Simulation summary

gas-phase dissociative electron attachment e⁻ + NbF4(NEtMe) → NbF3(NEtMe) + F⁻; PBE0-D3(BJ)//ωB97X-D3(BJ) (remark: not checked against measurements); thermodynamic threshold energy at 0 K 1.92 eV
AlH(CH3)2* → Al(CH3)2* + H* on RuAl(100), Al-terminated, 11.2 CO nm⁻² precoverage, 1.07 nm² cell; harmonic transition-state theory on RPBE//rev-vdW-DF2 (remark: an adsorbed state may be short-lived; the surface itself rearranges; the layer rearranges into a higher form than its reference, and a lower one may exist; the reactant is unbound in this method, so this means little); log10 kf(200 °C) in s⁻¹ -27.1; log10 kf(300 °C) in s⁻¹ -20.6; log10 kf(400 °C) in s⁻¹ -16.1
amorphous In-Ga oxide (In:Ga = 2:1), In atom (with a share of the trapped electrons; neighbours O at 2.07, 2.19, 2.25 and 2.28 Å; nearest metal Ga at 2.68 Å; 1.69 Å from the defect) at an O vacancy (charge 0; the missing O was bonded to 2 In and 2 Ga; nearest metals In at 1.7 Å, Ga at 1.7 Å, In at 2.1 Å, Ga at 2.9 Å and Ga at 3.6 Å); HSE06 on r2SCAN geometries (remark: such values missed their lab check, which had only other elements; a learned potential made the glass; includes a lasting rearrangement of the glass); ¹¹⁵In nuclear quadrupole coupling constant (C_Q) -305 MHz; asymmetry parameter of the nuclear quadrupole interaction 0.20
MgAl2O4 spinel (Fd-3m), Be on Mg's site; hybrid DFT (HSE06) (remark: a charge may not be stable); zero-phonon transition energy for electron capture by the q = +1 defect 6.81 eV; lattice relaxation energy for electron capture by the +1 charge state 1.74 eV; average phonon energy for electron capture in charge state +1 70 meV; lower-bound Huang-Rhys factor for capture of an electron by the defect with charge +1 24.8; classical barrier for nonradiative electron capture in the +1 charge state 3.68 eV; free-to-bound emission peak (radiative electron capture, initial q = +1) 5.07 eV
regular Si atom (as a self-trapping site) near the interface of SiO2 on Si(001) (model 4), 2.9 Å into the amorphous SiO2 from interface 1, at a site bonded to 4 O, Fermi level at the VBM of Si; DFT (r2SCAN) (remark: one site in one model; not checked against measurements); formation energy from the neutral site as built, charge 0 0.00 eV
amorphous indium zinc oxide with an atomic In:Zn ratio of 1:5, O atom (bonded to 2 In and 2 Zn; to 2 In and 1 Zn without the defect; 2.39 Å from the defect) at interstitial H (charge -1; as H on metal; nearest metals Zn at 1.7 Å, In at 1.9 Å, In at 2.8 Å, Zn at 2.8 Å and Zn at 2.9 Å); DFT (r2SCAN) (remark: such values missed their lab check; a learned potential made the glass; usually not the lowest form at this charge); electric quadrupole coupling constant C_Q of the O-17 nucleus -4.60 MHz; asymmetry parameter of the nuclear quadrupole interaction 0.82
zircon (ZrSiO4), (H(i)–H(i)) defect complex, charge 0, C2 symmetry, local vibrational mode: the 2nd highest of 2, mainly a rattling of the whole H2 molecule; RPBE at r2SCAN's lattice; harm. freq. 1146 1/cm
Mo3Al (Pm-3n, no. 223), Li(Mo) defect; DFT (r2SCAN); Bader charge on Li 0.83 e; local magnetic moment on Li 0 μB; relaxation volume ΔV_rel -0.6 Å3; d_min(Li-Mo) 2.50 angstrom; d_min(Li-Al) 2.71 angstrom
cadmium(II) selenide (CdSe) (F-43m, no. 216), in tension along [110], other stresses relaxed; HSE06 on r2SCAN geometries (remark: the same calculation in r2SCAN missed its lab check); ideal tensile strength (ITS) estimate at the critical strain from r2SCAN 6.35 GPa
amorphous gallium zinc oxide with an atomic Ga:Zn ratio of 1:1, O atom (bonded to 2 Ga and 1 Zn; 4.00 Å from the defect) at interstitial H (charge -1; as H on metal; nearest metals Zn at 1.6 Å, Zn at 1.7 Å, Ga at 3.2 Å, Ga at 3.2 Å and Ga at 3.5 Å); HSE06 on r2SCAN geometries (remark: such values missed their lab check; a learned potential made the glass; usually not the lowest form at this charge; includes a lasting rearrangement of the glass); electric quadrupole coupling constant C_Q of the O-17 nucleus 4.09 MHz
wurtzite gallium mononitride, (Zn(Ga)–Li(Ga)) defect complex, net spin 1 μB at charge -2 and 0 μB at charge -3; hybrid DFT (HSE06) (remark: the pair isn't bound at some charges; such barriers missed their lab check, and real ones can be far lower); classical electron capture barrier at charge -2 from the configuration coordinate diagram 0.07 eV; Marcus barrier height for electron trapping at the defect with charge -2 0.11 eV; hole capture barrier from Marcus theory (initial charge state -3) 0.65 eV
the gas-phase abstraction Si(OCH3)4 + O → Si(OCH2)(OCH3)3 + OH; transition-state theory with Eckart tunneling on PBE0-D3(BJ)//ωB97X-D3(BJ); log10(k∞/cm³ molecule⁻¹ s⁻¹) at 100 °C -10.2; log10(k∞/cm³ molecule⁻¹ s⁻¹) at 200 °C -10.5; log10(k∞/cm³ molecule⁻¹ s⁻¹) at 300 °C -10.6; log10(k∞/cm³ molecule⁻¹ s⁻¹) at 400 °C -10.7
cyclo-C(CCH2)CHCHCHCH/CoSi2(110) (Co/Si termination); detailed balance with unit sticking on optB88-vdW//rev-vdW-DF2 (remark: the same calculation in rev-vdW-DF2 missed its lab check on binding energies); log10 k_des(200 °C) in s⁻¹ -9.5; log10 k_des(300 °C) in s⁻¹ -4.4; log10 k_des(400 °C) in s⁻¹ -0.8
3C-carborundum (F-43m, no. 216), Ru(Si) defect, 3C polytype, charge +1, spin 1/2, about D2d symmetry, nucleus: Si with 4 C at 1.88 to 1.89 Å, 6.17 Å from the atom with the most spin, mean of 4 alike; PBEsol on HSE06 geometries; site spin magnetisation (Voronoi-cell integration) 0.003 electrons
m-hafnium(IV) oxide, (Li(i)–Si(Hf)) defect complex, charge 0, spin 1/2, about C1 symmetry, nucleus: Si with 3 O at 1.64 to 1.67 Å and 1 Li at 2.36 Å, part of the defect and with the most spin; r2SCAN on HSE06 geometries (remark: this charge is never the stable one); site spin magnetisation (Voronoi-cell integration) 0.534 electrons
WOF5²⁻ (aq), octahedral, doublet; B3LYP-D4/C-PCM with no outer waters; zero-point vibrational energy 31.1 kJ mol⁻¹; W coordination number 6